DFT results

DFT (r2SCAN) run on Ga₂Ta₄CN in P3̄m1, on the lattice of Ta4Al2CN finished: room-temperature resistivity = 25 μΩ-cm
AM05 run on rock salt TaC, -1.5% biaxial strain in the (110) plane, other dimensions held (remark: without LO-TO splitting) finished: maximum zone-center phonon frequency (no LO-TO splitting) = 620 cm-1
r2SCAN+SOC run on RuWO5 in I4mm finished: net magnetization = 0.2 μB per atom
r2SCAN+SOC run on SnFeSi in I4/mmm finished: D(E) averaged from about 0.4 eV below to about 0.4 eV above E_F = 0.430 states/eV per atom, maximum site-projected spin moment = 1.359 Bohr magnetons, maximum absolute m_orb over all atomic sites = 0.023 Bohr magnetons